- Ni_i in amorphous Si₃N₄, in the -1 charge state, mean over the most stable site of each cell: r²SCAN (remark: a learned potential made the glass; the guest binds to a flaw of the glass in some cells; charge or spin leaves the guest in some cells) QB(Ni) 0.11 e, M_tot 1 μ_B
- gas-phase dissociative electron attachment e⁻ + ScH(NHMe)2 → Sc(NHMe)2⁻ + H: B2GP-PLYP-D3(BJ)//ωB97X-D3(BJ) (remark: not checked against measurements) 0 K thermochemical limit for the reaction 2.48 eV
- the reaction CH3CHCH* → CH2CHCH* + H* on Al/Ir-terminated IrAl(110): rev-vdW-DF2 breaking C-H bond distance at the TS 1.48 Å, abs(ν_imag) at the TS, rigid slab 776 1/cm, net atomic Bader charges summed over the adsorbate in the transition state -0.45 e, ZPE(TS) − ZPE(reactant state) -0.13 eV
- La on Al's site in a stack of amorphous Al₂O₃ between TiN(001) electrodes with 5.2 more O per nm², 3.6 Å from the electrode's outer plane at interface 1, in the amorphous Al2O3, at a site bonded to 1 N + 5 O, 8.6×10¹³ per cm²: HSE (remark: one site in one model; the defect moves or rebonds away from this site; includes a wider rearrangement of the stack; a hybrid's energy for a metal is a doubtful reference; not checked against measurements) formation energy at the electrode's Fermi level (against double hcp La and fcc Al) -2.20 eV